Formula & Symmetry & System & Theory & Remark & Surface energy per unit area [J/m2] & measured \\
\hline
NbW & Cmmm & (100) surface, 11.2 Å film & PW91 & doubtful: it includes the strain energy of another functional's geometry & 3.3 & - \\
CaMgSi & Pnma & (001) surface, 12.4 Å film & DFT-LDA & doubtful: it includes the strain energy of another functional's geometry & 1.0 & - \\
hcp Ag & P63/mmc & (11-20) surface, 8.6 Å film & PET-OMat-S (machine-learned potential) & - & 0.8 & Ag (Fm-3m): mean surface energy = 1.1 J/m² (at the melting point) \\
HfTa$_{2}$O$_{6}$(11$\bar{2}$0) surface & P$\bar{3}$m1 & d$_{slab}$ = 5.4 Å & MACE-MPA-0 (machine-learned potential) & - & 1.3 & - \\
Al3PAs2 & Cc & (010) surface, 17.9 Å film & DFT (PBEsol) & - & 0.9 & - \\
CoAl$_{6}$(010) surface & Immm & d$_{slab}$ = 9.4 Å & MEAM (force field) & - & 1.0 & - \\
MnP-type RhGe(100) surface & - & d$_{slab}$ = 8.5 Å & AM05 & doubtful: it includes the strain energy of another functional's geometry & 2.3 & - \\
MgSiN$_{2}$(11$\bar{2}$0) surface & R3m & d$_{slab}$ = 7.7 Å & DFT (PBE) & - & 1.0 & - \\
Ga$_{3}$AsSb$_{2}$(11$\bar{2}$0) surface & P3m1 & d$_{slab}$ = 6.3 Å & DFT (PBEsol) & - & 0.6 & - \\
4H-ZnS & P63mc & (11-20) surface, 9.5 Å film & PET-MAD-S 1.6+D3(BJ) (machine-learned potential) & - & 0.7 & - \\
ordered W$_{0.5}$Mo$_{0.5}$Si$_{2}$(100) surface & C2/m & d$_{slab}$ = 15.8 Å & MACE-MPA-0 (machine-learned potential) & - & 2.2 & - \\
TiCo(110) surface & Pm$\bar{3}$m & d$_{slab}$ = 12.5 Å & MEAM (force field) & - & 2.8 & - \\
PbSiGe$_{2}$(11$\bar{2}$0) surface & P3m1 & d$_{slab}$ = 8.5 Å & PET-OMat-S (machine-learned potential) & - & 0.5 & - \\
Th$_{2}$CeO$_{6}$(001) surface & Immm & d$_{slab}$ = 5.8 Å & DFT (PBEsol) & - & 1.4 & - \\
ordered InP$_{0.5}$As$_{0.5}$(11$\bar{2}$0) surface & P3m1 & d$_{slab}$ = 4.3 Å & DFT (PBE) & - & 0.4 & - \\
NbFeSb & F-43m & (110) surface, 4.2 Å film & DFT (PBE) & doubtful & 1.8 & - \\
zinc-blende InSb(110) surface & F$\bar{4}$3m & d$_{slab}$ = 9.4 Å & SevenNet-l3i5 (machine-learned potential) & - & 0.3 & - \\
B3 AlAs(110) surface & - & d$_{slab}$ = 16.1 Å & DFT (PBEsol) & - & 0.8 & - \\
WGeSi(100) surface & C2/m & d$_{slab}$ = 4.0 Å & PET-OMAD-S (machine-learned potential) & - & 2.0 & - \\
ordered Sc$_{0.5}$Ga$_{0.5}$N(10$\bar{1}$0) surface & R$\bar{3}$m & d$_{slab}$ = 4.5 Å & DFT-LDA & doubtful: it includes the strain energy of another functional's geometry & 2.6 & - \\
Cd$_{3}$SeTe$_{2}$(010) surface & Imm2 & d$_{slab}$ = 13.5 Å & DFT-LDA & doubtful: it includes the strain energy of another functional's geometry & 0.3 & - \\
AlCu & C2/m & (001) surface, 4.3 Å film & EAM (force field) & - & 1.4 & - \\
Li$_{3}$Ag$_{2}$(110) surface & P4/mmm & d$_{slab}$ = 4.5 Å & DFT (PBEsol) & - & 0.7 & - \\
Zr3CN2 & Immm & (010) surface, 4.6 Å film & DFT-LDA & doubtful: it includes the strain energy of another functional's geometry & 2.0 & - \\